| Compound | Space group | Case | Theory | Result |
|---|---|---|---|---|
| potassium germyl | #11 | In-for-Ge substitution (In$_{\mathrm{Ge}}$), 1 out of 6 | hybrid DFT (HSE06) | lattice constant a 4.853 Å; lattice constant b 5.490 Å; lattice constant c 7.039 Å; mean distance from the doped site to its 3 nearest neighbours 1.798 Å; change in volume per atom 1.916 % |
| AlGa$_2$In$_2$Sb$_5$(100) slab | #119 | thickness t = 8.9 Å | DFT-PBEsol | ionization energy 4.59 eV |
| rubidium hexafluorobismuthate(11$\bar{2}$0) slab | #148 | thickness t = 15.7 Å | HISS | electron affinity 6.10 eV |
| Mo | Im-3m | Rh substituting for Mo, 1 in 32 | DFT-PBEsol | density of states within about 0.4 eV of the Fermi level 0.718 states/eV per atom |
| vanadium pentoxide | #12 | ultrathin sheet, 1 ML | r2SCAN+D3(BJ) | cleavage energy 0.50 J/m2 |
| SnCuAuAg | - | (010) surface slab, ~9 Å thick, indexed on the ordered crystal's axes, outermost Ag replaced by In | DFT-PBEsol | work function 4.26 eV |
| Ga$_5$Ca$_3$ | #11 | - | DFT (r2SCAN) | lattice constant a 4.428 Å; lattice constant b 14.94 Å; lattice constant c 5.792 Å |
| In$_8$Mg$_3$Ca$_3$ | #12 | neutral Mg vacancy (V$_{\mathrm{Mg}}$) (next to 6 In and 2 Mg), 28-atom host supercell | DFT-PBEsol | density of states within about 0.4 eV of the Fermi level 0.360 states/eV per atom |